{"compound": "S_Ti at the (113) twin boundary in C54 TiSi₂", "system": "substituting on the most compressed Ti site, one solute atom per 0.72 nm², with a the shortest axis and c the longest", "method": "r2SCAN", "remark": "not checked against measurements; the solute relaxes over 1 Å off that site", "segregation energy from substitutional solution in the TiSi₂ bulk (negative when the solute is bound) [eV]": -0.54}